DFT results

- clean (110) facet of Mo, reaction Mo(CO)6 → Mo(CO)5* + CO*, 1.12 nm² surface unit cell: RPBE//r²SCAN+rVV10 (remark: not checked against measurements) reaction energy to the adsorbed products relative to the separated reactants (annealed surface) -2.85 eV
- CHCHCHCC* dissociation into CHCHCH* and C2* on the Ni/Si-terminated NiSi(111) surface: r²SCAN+rVV10//rev-vdW-DF2 (remark: not checked against measurements) surface reaction energy ΔE, each adsorbate in its own cell -0.20 eV
- bare TiN(100) surface, reaction [C6H6N]* + HfCl4 → Cl* + [C6H6N]HfCl3 at a full inhibitor layer of aniline (bound by aniline → C6H6N* + ½ H2; 4.5 per nm²), 1.78 nm² surface unit cell: r²SCAN+rVV10 (remark: not checked against measurements; in the adsorbed product the ligand only bridges to the surface; other bonds change too) E(adsorbed products) − E(separated reactants) 0.29 eV
- dissociation of adsorbed CCHN into adsorbed CHC and N on the Al/Ni-terminated NiAl(110) surface: RPBE//rev-vdW-DF2 (remark: not checked against measurements) surface reaction energy ΔE, each adsorbate in its own cell 0.09 eV
- amorphous Al2O3 with 7.2 OH per nm², reaction Mo(C6H6)2 → Mo(C6H6)* + C6H6 at a full inhibitor layer of bis(dimethylamino)dimethylsilane (bound by SiMe2(NMe2)2 + H* → SiC4H12N* + C2H7N; 1.8 per nm²), 1.11 nm² cell: HSE06-D3(BJ)//r²SCAN+rVV10 (remark: not checked against measurements; a structure isn't fully relaxed; one patch of a glass that a learned potential made; the slab has a lower form) net reaction energy with reactants and products at infinite separation 1.98 eV
- non-crystalline Si₂N₂O, reaction Si-O + H2 → Si-H + H-O of one molecule with one Si-O bond, minimum over the sampled bonds of this type: r²SCAN+rVV10 (remark: this method missed its lab check on reaction energies; a learned potential made the glass) E(product) − E(empty glass) − E(free molecule) -0.08 eV
- *SiHI₂ → *SiHI + *I on Mo₃Si(110) (Si-terminated): optB88-vdW//rev-vdW-DF2 (remark: not checked against measurements) surface reaction energy ΔE, each adsorbate in its own cell -0.02 eV
- otherwise clean Si(001)-2×1, reaction H* + H* → H2(g) (recombinative desorption) at neighbouring atoms of two dimers in one row (Si-H and Ge-H), 2.36 nm² cell: rev-vdW-DF2//r²SCAN+rVV10 (remark: not checked against measurements; the reference surface relaxed to a lower form) reaction energy to the separated products 1.00 eV, ΔE_rxn (adsorbed products, before desorption) 0.94 eV, product desorption energy 0.07 eV
- the reaction CH3CH* → CH2CH* + H* on Al/Sc-terminated Al3Sc(111): RPBE//rev-vdW-DF2 (remark: not checked against measurements) surface reaction energy ΔE, each adsorbate in its own cell 0.71 eV
- the reaction Ru(cyclo[CH2CHCHCHCHCH])(C6H6)* → Ru(C6H6)* + cyclo[CH2CHCHCHCHCH]* on Ru(10-11): r²SCAN+rVV10//rev-vdW-DF2 (remark: this method puts whole depositions too far uphill) surface reaction energy ΔE, each adsorbate in its own cell -0.19 eV
- reaction AlH3I* + Cu* → AlH2I* + CuH* on Cu(111): r²SCAN+rVV10//rev-vdW-DF2 (remark: this method puts whole depositions too far uphill; a bond is so stretched that an adsorbate may be little more than its pieces) surface reaction energy ΔE, each adsorbate in its own cell -0.04 eV
- unpassivated Ir(111) surface, reaction Cl* + AlMe2* → AlMe2Cl (ligand's removal by a reducing agent's fragment; following AlMe2Cl → AlMe2* + Cl*; the grafted Al is bonded to three Ir of the surface), surface cell area 1.02 nm²: RPBE//r²SCAN+rVV10 (remark: not checked against measurements) reaction energy to the separated products 0.43 eV, ΔE_rxn (adsorbed products, before desorption) -0.25 eV, product desorption energy 0.68 eV
- reaction BN(C(CH3)(NCH(CH3)2))(CH(CH3)2)* → iPr-amd* + B* on Co(0001), iPr-amd: N,N'-diisopropylacetamidinate: r²SCAN+rVV10//rev-vdW-DF2 (remark: not checked against measurements) surface reaction energy ΔE, each adsorbate in its own cell 1.42 eV
- a-SiO₂ with 4.1 OH/nm², reaction O-H* + (O)2SiHCl* → (O)3SiH* + HCl (later ligand exchange; following O-H* + SiHCl3 → O-SiHCl2* + HCl and then O-H* + O-SiHCl2* → (O)2SiHCl* + HCl; the grafted Si is bonded to two O of the surface), surface cell area 1.45 nm²: ωB97M-V//r²SCAN+rVV10 (remark: not checked against measurements; one patch of a glass that a learned potential made) reaction energy including product desorption, at the best site found 1.10 eV
- dissociation of adsorbed SiH₂I into adsorbed SiH₂ and I on the Co/Si-terminated CoSi(100) surface: RPBE//rev-vdW-DF2 (remark: not checked against measurements) surface reaction energy ΔE, each adsorbate in its own cell 0.15 eV
- Si(100)-(2×1), with one H on each dimer atom, etch step F2(g) → F (on a further Si and a further Si) + F (on its neighbour Si), with the surface's Si-Si parted (the first reaction of F2 near the Ge-Si back bond of (*Si)2(*SiH)GeH; Ge in place of the reacting Si atom), 1.18 nm² cell: ωB97M-V//r²SCAN+rVV10 (remark: not checked against measurements) reaction energy with the separated reactants as the zero of energy -5.72 eV